Computed values

Formula & System & Theory & Remark & Result \\
\hline
La₂O₃(0001) (hexagonal, hydroxylated, 10.0 OH/nm²) & C atom (in C2H5S; bonded to 3 H and C) of reacted EtSH (split into C2H5S (on La) and H (on O)), coverage 0.83 per nm² & HSE06 ΔSCF on r2SCAN+rVV10 geometries & not checked against measurements; one of several forms of this termination; the surface is metastable, as it has a lower form; other products may be lower; a little less sure, as it converged slowly & core-level C 1s binding-energy shift (relative to C bonded to 3 H and C in gaseous EtSH) -2.07 eV \\
addition reaction WO₂Cl₂ + H₂O → WO(OH)₂Cl₂ in the gas phase & - & PBE0-D3(BJ)//ωB97X-D3(BJ) & not checked against measurements & activation enthalpy at 298 K (from separated reactants, singlet path) 40.4 kJ/mol \\
Y in place of Hf at the 180° domain wall on (010) in polar orthorhombic (Pca21) Hf0.5Zr0.5O2 & with the tetragonal pattern kept and the polar layers in register, cations ordered in planes that alternate along c, at -2% biaxial strain across the polar axis, charge -1, defect at (0, 0, 0) of the non-polar parent's cell, one defect per 53 Å² of wall & LDA on r2SCAN+rVV10 geometries & not checked against measurements; the periodic cell distorts the wall's potential step; uncorrected for its images' field, which can attract the wall & size of its energy difference between the two domains 0.035 eV \\
heavily doped SiGe (F-43m) with 1.56% substitution of Ge by Bi ([Bi] = 3.7×10²⁰ cm⁻³) & ordered alloy, periodic array of neutral dopants, at the undoped r2SCAN lattice, no spin-orbit coupling & TASK on r2SCAN geometries & not checked against measurements & dopant scattering potential for electrons (rms matrix element times cell volume, between states 0.57 Å⁻¹ apart and 0.04 eV from the band edge) 48 eV Å³ \\
*CH₂NH₂ → *CHNH₂ + *H over Ru(0001) & - & r2SCAN+rVV10//rev-vdW-DF2 & the same calculation in rev-vdW-DF2 missed its lab check & activation barrier from the adsorbed reactant 0.31 eV \\
further Zn atom added to Ir(111) with an existing Zn coverage of 15.5 atoms nm⁻² & 1.03 nm² cell & rev-vdW-DF2 & this method missed its lab check on clean surfaces & adsorption energy (negative if bound) -0.41 eV; change in adsorption energy from the clean surface (positive if weaker) 1.33 eV \\
bare copper(111) & reaction CH3S* → CH3* + S* at a full inhibitor layer of methanethiol (bound by MeSH → CH3S* + ½ H2; 6.1 per nm²), 1.48 nm² cell & r2SCAN+rVV10 & - & S-C distance at the transition state (a bond that the reaction breaks) 2.48 Å; lower bound on the transition state's imaginary frequency 272 cm-1; zero-point correction to the activation barrier -0.07 eV \\
amorphous In-Ga-Zn oxide (In:Ga:Zn = 2:1:1) & In atom (bonded to 5 O; 3.60 Å from the defect) at an O vacancy holding two H (charge +2; as one H on metal and a hydroxyl; the missing O was bonded to 4 In; nearest metals In at 2.0 Å, In at 2.3 Å, In at 2.4 Å, In at 2.7 Å and In at 3.6 Å) & HSE06 on r2SCAN geometries & such values missed their lab check, which had only other elements; a learned potential made the glass & quadrupole coupling C_Q of ¹¹⁵In 186 MHz \\